| compound | case | theory | remark | result |
|---|---|---|---|---|
| alpha-cristobalite SiO2 (101) surface carrying 4.9 × 10¹⁴ single silanols/cm² | band of the antisymmetric Si-O stretch of O bonded to two Si (one mode per cell) at the reacting site after the step O-H* + SiPh(OMe)3 → O-SiPh(OMe)2* + MeOH, 1.6 nm² surface cell | r2SCAN+rVV10 | such values missed their lab check in r2SCAN+rVV10; the product may have lower forms | harmonic wavenumber 1162 cm-1; harmonic wavenumber with D in place of H 1163 cm-1 |
| H/Si(001)-(2×1) (fully covered apart from the reacting sites) | band of the twist of SiH2 bonded to Cl and Sn (one mode per cell) at the reacting site after the step SiH2Cl2(g) → SiH2Cl* + Cl* (at the two atoms of one dimer (bare Si and bare Sn)), 2.4 nm² surface cell | rev-vdW-DF2 | the product may have lower forms | harmonic wavenumber 653 cm-1 |